Simulation summary

Crystal	Space group	System	Theory	Remark	Result
Ti2Ni2Ag	P4/mbm	-	PBEsol	-	D(E) averaged from about 0.4 eV below to about 0.4 eV above EF 0.843 states/eV per atom
PdGa4Al	I4/mcm	Ni on the Pd site, 1/4 substitution	r2SCAN	doubtful	D(E) averaged from about 0.4 eV below to about 0.4 eV above EF 0.232 states/eV per atom
RuCo2AlC	P4/mmm	Ge on the C site, dopant: Ge, 25%	PBEsol	-	D(E) averaged from about 0.4 eV below to about 0.4 eV above EF 0.823 states/eV per atom; spin polarization near EF -16.62 %; net spin magnetisation per cell 3.599 μ_B; maximum local spin moment 0.720 μ_B
Sr2Zn4AlGe3	P-4m2	neutral Al-on-Zn antisite (site 1 of 3), 30-atom cell	BEEF-vdW	-	D(E) averaged from about 0.4 eV below to about 0.4 eV above EF 0.230 states/eV per atom